We ran HSE06 on YScIrZn (space group F-43m) and found that its computed band gap is 0.0 eV.